Formula & Case & Method & Remark & Et − Ev (+3/+2), a-Hf0.5Zr0.5O2 [eV] & Et − Ev (+2/+1), a-Hf0.5Zr0.5O2 [eV] \\
\hline
oxygen-vacancy–nitrogen complex near the interface of an amorphous Hf0.5Zr0.5O2 film on amorphous SiO2 & 1.2 Å into the a-Hf0.5Zr0.5O2 from interface 1 & DFT-r2SCAN & one site in one model; a metastable level in HSE06; the defect moves or rebonds away from this site; includes a wider rearrangement of the stack; its depth differs with its charge; the same calculation in HSE06 missed its lab check & 2.22 & 1.58 \\